Simulation summary

* YRb2SbTe4 in #10: r2SCAN mean distance from the Rb site to its 6 nearest neighbours 3.661 Å
* RbC2N2Br in #12: PBEsol mean distance from the Rb site to its 6 nearest neighbours 3.009 Å
* Sn2RbCsO3 in #5: r2SCAN mean distance from the Rb site to its 6 nearest neighbours 3.103 Å